PBEsol ΔSCF on r2SCAN+rVV10 geometries predicts that an O atom (bonded to C, and to Ru of the surface; one of 2 alike) of intact adsorbed CoCp(CO)2 on Ru(0001)-(2×2) with 0.25 ML of O in hcp sites (coverage 0.99 per nm²) (remark: its lab check passed, but had no case like this) has an O 1s binding energy (referenced to the Fermi level, calibrated to one measured line) of 531.13 eV.

RPBE//rev-vdW-DF2 predicts that the reaction TiBr4* → TiBr3* + Br* on Si-terminated C54-TiSi2(111) (remark: the reactant is unbound in this method, so this means little) has an Ea from the adsorbed reactant of 0.14 eV.

PBE0-D3(BJ)//ωB97X-D3(BJ) gives the gas-phase dissociative electron attachment e⁻ + AlMe3(CO) → AlMe2(CO)⁻ + CH3 (remark: not checked against measurements) a thermochemical threshold at 0 K of 2.20 eV.

RPBE predicts that molybdenum monophosphide (MoP) (P-6m2, No. 187) (WC-type structure, in tension along [10-10], other stresses relaxed) (remark: not checked against measurements) has an ε_eng at peak tensile stress of 18.6 %.

GGA-PBEsol predicts that Mo2RuB2 (Pnnm, No. 58) (r2SCAN structure, axes c < a < b) has a Sharvin conductance per unit area through the (001) plane of 0.742 ×10¹⁵ S/m², a Sharvin conductance per unit area through the (100) plane of 0.444 ×10¹⁵ S/m², a Sharvin conductance per unit area through the (010) plane of 0.609 ×10¹⁵ S/m², a Sharvin conductance per unit area through the (110) plane of 0.527 ×10¹⁵ S/m², a Sharvin conductance per unit area through the (101) plane of 0.698 ×10¹⁵ S/m² and a Sharvin conductance per unit area through the (011) plane of 0.730 ×10¹⁵ S/m².

PBEsol with spin-orbit coupling gives an α-phase In2Se3 monolayer (at -4% biaxial strain, relaxed from a polar start, fourfold metal below and sixfold above) (remark: not checked against measurements; another form is lower than the polar one) a Γ-point valence band edge referenced to the upper vacuum level of -5.893 eV and an EC(Γ) − E_vac,top of -5.202 eV.

B3LYP-D4/C-PCM predicts that the first transition state in the aqueous cleavage of the Ga-O bond of Ga(OH)2(H2O)-OZn(OH)(H2O)2 (a cluster model of an oxide of In, Ga, Zn or Sn, such as IGZO or ITO) by HF (3 further explicit waters, etchant at 1 mol/L, a path on which the metal first binds the new group; at this point: Ga-F forms) has an interatomic distance r(Ga-O) for the bond to the departing group of 1.913 Å, an imaginary frequency (absolute value) of 100 1/cm, a length of the partially formed Ga-F bond of 2.509 Å and an angle between the incoming and leaving groups at the reaction center of 79 deg.

PBE0-D3(BJ) gives gaseous InH3(PMe3) a total dipole moment of 5.89 D, an orbital energy of the HOMO of -7.15 eV, a computed E_gap (HOMO-LUMO) of 6.63 eV, a ZPE of 345.6 kJ mol⁻¹, a S⦵(298 K) of 413 J/(mol K) and a harmonic frequency of the strongest IR band of 1744 1/cm.